Formula & Space group & System & Method & Remark & Result \\
\hline
Nb3Al & Pm-3n & free-standing 0.64 nm thick (111) film, 9 atomic layers, both faces Al-terminated, 300 K, current along [1-21] & PBEsol + non-self-consistent spin-orbit coupling on rescaled r2SCAN geometries & not checked against measurements & ballistic electrical conductance per unit transverse length 3.59 G₀/nm; G_ballistic/A 0.439 ×10¹⁵ S/m²; ballistic conductance per unit area relative to bulk 0.466; σ/σ_bulk (same constant τ) 0.368 \\
hexagonal Ru & P63/mmc & free-standing 0.68 nm thick (11-20) film, 5-atomic-layer slab, ordered O adsorption on the top side at a coverage of 5 × 10¹⁴ atoms/cm², conduction along [1-100] at 300 K & r²SCAN & not checked against measurements; magnetic here, unlike the bulk, perhaps spuriously; functionals differ widely on its moments & ballistic electrical conductance per unit transverse length 4.08 G₀/nm; G_ballistic/A 0.467 ×10¹⁵ S/m²; ballistic conductance per unit area relative to bulk 0.332; σ/σ_bulk (same constant τ) 0.0832; percentage of ballistic conductance carried by majority-spin electrons 52 %; ballistic conductance relative to the clean film along the same crystal direction 0.673 \\
Pt2Al3 & P-3m1 & free-standing 0.21 nm thick (01-12) film, 3 atomic layers, 300 K, current along [01-1-1] & r²SCAN & not checked against measurements & ballistic electrical conductance per unit transverse length 0.771 G₀/nm; G_ballistic/A 0.283 ×10¹⁵ S/m²; ballistic conductance per unit area relative to bulk 0.642; σ/σ_bulk (same constant τ) 0.331 \\
cubic HfN & Fm-3m & free-standing 2.25 nm thick (100) film, 10-monolayer film, J ∥ [001], 300 K & PBEsol + non-self-consistent spin-orbit coupling on rescaled r2SCAN geometries & not checked against measurements & ballistic electrical conductance per unit transverse length 27.1 G₀/nm; G_ballistic/A 0.936 ×10¹⁵ S/m²; ballistic conductance per unit area relative to bulk 0.892; σ/σ_bulk (same constant τ) 0.790 \\
trigonal Cu2Al3 & P-3m1 & free-standing 1.84 nm thick (10-10) film, thickness 16 atomic layers, two Al-terminated surfaces, T = 300 K, I ∥ [0001] & PBEsol on rescaled r2SCAN geometries & not checked against measurements & ballistic electrical conductance per unit transverse length 9.73 G₀/nm; G_ballistic/A 0.409 ×10¹⁵ S/m²; ballistic conductance per unit area relative to bulk 0.714; σ/σ_bulk (same constant τ) 0.458 \\
cubic Mo3Si & Pm-3n & free-standing 0.74 nm thick (111) film, thickness 11 atomic layers, two Si-terminated surfaces, T = 300 K, I ∥ [10-1] & PBEsol + non-self-consistent spin-orbit coupling on rescaled r2SCAN geometries & not checked against measurements & Sharvin conductance per width GSh/W at a Fermi-level offset of -0.2 eV 3.32 G₀/nm; Sharvin conductance per width GSh/W at a Fermi-level offset of -0.1 eV 2.82 G₀/nm; Sharvin conductance per width GSh/W at a Fermi-level offset of +0.1 eV 2.08 G₀/nm; Sharvin conductance per width GSh/W at a Fermi-level offset of +0.2 eV 2.05 G₀/nm \\
orthorhombic TiSi2 & Fddd & free-standing 0.62 nm thick (010) film, a < b < c, 9 atomic layers thick, both surfaces Si-terminated and cut 0.72 Å above the next Ti layer, ordered O adlayer of 4.9 atoms/nm² on the top surface, transport along [100] at 300 K & r²SCAN & not checked against measurements; very sensitive to the Fermi level & Sharvin conductance per width GSh/W at a Fermi-level offset of -0.2 eV 2.31 G₀/nm; Sharvin conductance per width GSh/W at a Fermi-level offset of -0.1 eV 1.50 G₀/nm; Sharvin conductance per width GSh/W at a Fermi-level offset of +0.1 eV 2.74 G₀/nm; Sharvin conductance per width GSh/W at a Fermi-level offset of +0.2 eV 3.10 G₀/nm \\
hexagonal MoP & P-6m2 & free-standing 1.13 nm thick (11-20) film, 7-atomic-layer slab, ordered N adsorption on the top side at a coverage of 5.6 × 10¹⁴ atoms/cm², conduction along [0001] at 300 K & PBEsol on rescaled r2SCAN geometries & not checked against measurements; functionals differ widely on its moments & Sharvin conductance per width GSh/W at a Fermi-level offset of -0.2 eV 6.05 G₀/nm; Sharvin conductance per width GSh/W at a Fermi-level offset of -0.1 eV 7.46 G₀/nm; Sharvin conductance per width GSh/W at a Fermi-level offset of +0.1 eV 6.36 G₀/nm; Sharvin conductance per width GSh/W at a Fermi-level offset of +0.2 eV 5.64 G₀/nm \\
orthorhombic HfSi2 & Cmcm & free-standing 2.43 nm thick (010) film, 16-atomic-layer slab, both surfaces Si-terminated, unrelaxed spacing of 2.10 Å to the subsurface Hf layer, T = 300 K, transport along [001] & PBEsol on rescaled r2SCAN geometries & not checked against measurements & ballistic electrical conductance per unit transverse length 13.7 G₀/nm; G_ballistic/A 0.441 ×10¹⁵ S/m²; ballistic conductance per unit area relative to bulk 1.05; σ/σ_bulk (same constant τ) 0.962 \\
NbSi2 & P6222 & free-standing 0.78 nm thick (10-11) film, 20 atomic layers, both faces Si-terminated and cut 0.67 Å above the next Si layer, 300 K, current along [1-210] & PBEsol on rescaled r2SCAN geometries & not checked against measurements; partly reconstructed from the ideal cut & Sharvin conductance per width GSh/W at a Fermi-level offset of -0.2 eV 2.13 G₀/nm; Sharvin conductance per width GSh/W at a Fermi-level offset of -0.1 eV 1.65 G₀/nm; Sharvin conductance per width GSh/W at a Fermi-level offset of +0.1 eV 1.65 G₀/nm; Sharvin conductance per width GSh/W at a Fermi-level offset of +0.2 eV 1.26 G₀/nm \\
WC & P-6m2 & free-standing 0.71 nm thick (0001) film, 5 atomic layers, both faces W-terminated, with 6.8 Cl atoms/nm² adsorbed in an ordered layer on the top face, 300 K, current along [11-20] & PBEsol on rescaled r2SCAN geometries & not checked against measurements; the adsorbed atoms are so close that they probably repel and overlap & Sharvin conductance per width GSh/W at a Fermi-level offset of -0.2 eV 4.61 G₀/nm; Sharvin conductance per width GSh/W at a Fermi-level offset of -0.1 eV 4.97 G₀/nm; Sharvin conductance per width GSh/W at a Fermi-level offset of +0.1 eV 5.13 G₀/nm; Sharvin conductance per width GSh/W at a Fermi-level offset of +0.2 eV 5.09 G₀/nm \\
tetragonal TaAs & I41md & free-standing 0.59 nm thick (001) film, 4 atomic layers thick, inequivalent surfaces, Ta-terminated top covered by an ordered nitrogen overlayer at 8.4 atoms nm⁻², T = 300 K, current ∥ the less conductive in-plane ⟨100⟩ axis & RPBE on rescaled r2SCAN geometries & not checked against measurements & Sharvin conductance per width GSh/W at a Fermi-level offset of -0.2 eV 4.49 G₀/nm; Sharvin conductance per width GSh/W at a Fermi-level offset of -0.1 eV 5.54 G₀/nm; Sharvin conductance per width GSh/W at a Fermi-level offset of +0.1 eV 3.58 G₀/nm; Sharvin conductance per width GSh/W at a Fermi-level offset of +0.2 eV 2.77 G₀/nm \\